DFT results

Formula & Space group & Method & Result \\
\hline
Na$_{3}$IrB & No. 129 & r2SCAN & mean imaginary relative permittivity ε″ due to interband transitions in the 800–2500 nm range 9.9; volume-normalized absorption cross-section of a small spherical particle in water, averaged over λ = 700–1350 nm 10.5 μm² per μm³; volume-normalized absorption cross-section of a small spherical particle in water, averaged over λ = 400–700 nm 68.9 μm² per μm³ \\
Ti4CN3 & R-3m & r2SCAN & mean imaginary relative permittivity ε″ due to interband transitions in the 800–2500 nm range 16.3; volume-normalized absorption cross-section of a small spherical particle in water, averaged over λ = 700–1350 nm 5.7 μm² per μm³; volume-normalized absorption cross-section of a small spherical particle in water, averaged over λ = 400–700 nm 28.4 μm² per μm³ \\
AlReO$_{4}$ & No. 65 & r2SCAN & mean imaginary relative permittivity ε″ due to interband transitions in the 800–2500 nm range 4.2; volume-normalized absorption cross-section of a small spherical particle in water, averaged over λ = 700–1350 nm 4.2 μm² per μm³; volume-normalized absorption cross-section of a small spherical particle in water, averaged over λ = 400–700 nm 3.5 μm² per μm³ \\
BaCa2LaIr & P4/mmm & r2SCAN & mean imaginary relative permittivity ε″ due to interband transitions in the 800–2500 nm range 31.1; volume-normalized absorption cross-section of a small spherical particle in water, averaged over λ = 700–1350 nm 7.2 μm² per μm³; volume-normalized absorption cross-section of a small spherical particle in water, averaged over λ = 400–700 nm 31.1 μm² per μm³ \\
Ni$_{2}$IrPt$_{2}$ & No. 12 & r2SCAN+rVV10 & mean imaginary relative permittivity ε″ due to interband transitions in the 800–2500 nm range 69.9; volume-normalized absorption cross-section of a small spherical particle in water, averaged over λ = 700–1350 nm 2.4 μm² per μm³; volume-normalized absorption cross-section of a small spherical particle in water, averaged over λ = 400–700 nm 10.2 μm² per μm³ \\
Ni$_{2}$OsIr$_{2}$ & No. 12 & r2SCAN & mean imaginary relative permittivity ε″ due to interband transitions in the 800–2500 nm range 81.1; volume-normalized absorption cross-section of a small spherical particle in water, averaged over λ = 700–1350 nm 2.2 μm² per μm³; volume-normalized absorption cross-section of a small spherical particle in water, averaged over λ = 400–700 nm 6.8 μm² per μm³ \\
RuIr$_{3}$O$_{8}$ & No. 71 & r2SCAN & mean imaginary relative permittivity ε″ due to interband transitions in the 800–2500 nm range 15.5; volume-normalized absorption cross-section of a small spherical particle in water, averaged over λ = 700–1350 nm 14.3 μm² per μm³; volume-normalized absorption cross-section of a small spherical particle in water, averaged over λ = 400–700 nm 17.1 μm² per μm³ \\
Ba2Mg17 & R-3m & r2SCAN & mean imaginary relative permittivity ε″ due to interband transitions in the 800–2500 nm range 52.1; volume-normalized absorption cross-section of a small spherical particle in water, averaged over λ = 700–1350 nm 3.0 μm² per μm³; volume-normalized absorption cross-section of a small spherical particle in water, averaged over λ = 400–700 nm 11.9 μm² per μm³ \\
KPt$_{2}$Zn$_{2}$ & No. 139 & r2SCAN & mean imaginary relative permittivity ε″ due to interband transitions in the 800–2500 nm range 12.3; volume-normalized absorption cross-section of a small spherical particle in water, averaged over λ = 700–1350 nm 7.2 μm² per μm³; volume-normalized absorption cross-section of a small spherical particle in water, averaged over λ = 400–700 nm 18.9 μm² per μm³ \\
Cu$_{6}$ZnGe$_{2}$ & No. 189 & r2SCAN & mean imaginary relative permittivity ε″ due to interband transitions in the 800–2500 nm range 52.2; volume-normalized absorption cross-section of a small spherical particle in water, averaged over λ = 700–1350 nm 3.6 μm² per μm³; volume-normalized absorption cross-section of a small spherical particle in water, averaged over λ = 400–700 nm 14.9 μm² per μm³ \\
Pd$_{7}$Te$_{3}$ & No. 12 & r2SCAN & mean imaginary relative permittivity ε″ due to interband transitions in the 800–2500 nm range 43.3; volume-normalized absorption cross-section of a small spherical particle in water, averaged over λ = 700–1350 nm 5.0 μm² per μm³; volume-normalized absorption cross-section of a small spherical particle in water, averaged over λ = 400–700 nm 19.2 μm² per μm³ \\
Ho$_{3}$Sc$_{2}$Al$_{4}$ & No. 193 & r2SCAN & mean imaginary relative permittivity ε″ due to interband transitions in the 800–2500 nm range 43.8; volume-normalized absorption cross-section of a small spherical particle in water, averaged over λ = 700–1350 nm 4.9 μm² per μm³; volume-normalized absorption cross-section of a small spherical particle in water, averaged over λ = 400–700 nm 21.6 μm² per μm³ \\
Zr$_{2}$NTe$_{2}$ & No. 164 & r2SCAN & mean imaginary relative permittivity ε″ due to interband transitions in the 800–2500 nm range 21.4; volume-normalized absorption cross-section of a small spherical particle in water, averaged over λ = 700–1350 nm 5.2 μm² per μm³; volume-normalized absorption cross-section of a small spherical particle in water, averaged over λ = 400–700 nm 17.2 μm² per μm³ \\
Pr$_{2}$SnSb$_{4}$ & No. 71 & r2SCAN & mean imaginary relative permittivity ε″ due to interband transitions in the 800–2500 nm range 25.7; volume-normalized absorption cross-section of a small spherical particle in water, averaged over λ = 700–1350 nm 5.9 μm² per μm³; volume-normalized absorption cross-section of a small spherical particle in water, averaged over λ = 400–700 nm 16.3 μm² per μm³ \\
hexagonal Sb$_{2}$Te & - & r2SCAN+D4 & mean imaginary relative permittivity ε″ due to interband transitions in the 800–2500 nm range 43.3 \\